At the DFT-HSE06 level, a pair made of scandium substituting for gallium and a nitrogen interstitial in GaN (charge +2, spin 1/2, about Cs symmetry, nucleus: Ga with 4 N at 1.92 to 1.97 Å, 4.68 Å from the atom with the most spin, mean of 2 alike) (remark: the isotropic part lacks core polarization) shows a principal value of A(⁶⁹Ga) closest to zero of 2.80 MHz, a ⁶⁹Ga principal hyperfine coupling constant (second largest in magnitude) of 3.07 MHz and a gallium-69 hyperfine parameter along the principal axis of strongest coupling of 5.21 MHz.
At the DFT-HSE06 level, a pair made of beryllium substituting for gallium and magnesium substituting for gallium in β-Ga2O3 (charge -1, spin 1/2, on the Ga site with 4 O at a mean 1.84 Å and the Ga site with 6 O at a mean 2.00 Å, about C1 symmetry, nucleus: Ga with 4 O at 1.83 to 1.86 Å, 3.53 Å from the atom with the most spin) (remark: the isotropic part lacks core polarization) shows a principal value of A(⁶⁹Ga) closest to zero of -10.9 MHz, a ⁶⁹Ga principal hyperfine coupling constant (second largest in magnitude) of -11.9 MHz and a gallium-69 hyperfine parameter along the principal axis of strongest coupling of -12.2 MHz.